orthorhombic CsGdMnSe3 (Cmcm), Cl dopant on a Se site (next to 2 Mn), 1 out of 18 by PBEsol+DMFT (remark: not the ground state) → max. long-lived d moment (PM state) 4.691 Bohr magnetons, largest instantaneous d-shell magnetic moment 4.725 Bohr magnetons
tetragonal Co3Pd (I4/mmm), Cu dopant on a Co site (site 2 of 2), with 6.67% copper by PBEsol+DMFT → max. long-lived d moment (PM state) 1.438 Bohr magnetons, largest instantaneous d-shell magnetic moment 1.824 Bohr magnetons
orthorhombic Nb2Pt3 (001) (Immm), 7.1 Å thick film by PBEsol+DMFT → max. long-lived d moment (PM state) 0.241 Bohr magnetons, largest instantaneous d-shell magnetic moment 1.742 Bohr magnetons, quasiparticle mass enhancement 1.117
rhombohedral Cr2AlC (11-20) (R-3m), 5.6 Å thick film by PBEsol+DMFT → max. long-lived d moment (PM state) 3.248 Bohr magnetons, largest instantaneous d-shell magnetic moment 3.532 Bohr magnetons
rhombohedral Fe2PtNi (10-10) (R-3m), 4.5 Å thick film by PBEsol+DMFT → max. long-lived d moment (PM state) 2.728 Bohr magnetons, largest instantaneous d-shell magnetic moment 2.881 Bohr magnetons
rhombohedral FeCoPtNi (R3m) by PBEsol+DMFT → max. long-lived d moment (PM state) 2.283 Bohr magnetons, largest instantaneous d-shell magnetic moment 2.639 Bohr magnetons
rhombohedral CoCu2Al2 (R3m) by PBEsol+DMFT → max. long-lived d moment (PM state) 0.476 Bohr magnetons, largest instantaneous d-shell magnetic moment 1.487 Bohr magnetons
monoclinic Ir8Rh2Co (C2/m) by PBEsol+DMFT → max. long-lived d moment (PM state) 0.489 Bohr magnetons, largest instantaneous d-shell magnetic moment 1.586 Bohr magnetons, quasiparticle mass enhancement 1.165
tetragonal Rb2NaMnF6 (I4/mmm), Zn dopant on a Mn site, 1 out of 4 by PBEsol+DMFT → max. long-lived d moment (PM state) 3.893 Bohr magnetons, largest instantaneous d-shell magnetic moment 3.950 Bohr magnetons
tetragonal FeRhCo2 (I-4m2), Ni dopant on a Rh site, 1 out of 8 by PBEsol+DMFT → max. long-lived d moment (PM state) 2.161 Bohr magnetons, largest instantaneous d-shell magnetic moment 2.585 Bohr magnetons
monoclinic MnCoP6 (C2/m), neutral P on the Co site, supercell size: 32 atoms by PBEsol+DMFT → max. long-lived d moment (PM state) 1.934 Bohr magnetons, largest instantaneous d-shell magnetic moment 2.443 Bohr magnetons
trigonal ZrNbTe4 (P-3m1), vanadium dopant on a Nb site, 1 out of 4 by PBEsol+DMFT → max. long-lived d moment (PM state) 2.351 Bohr magnetons, largest instantaneous d-shell magnetic moment 2.772 Bohr magnetons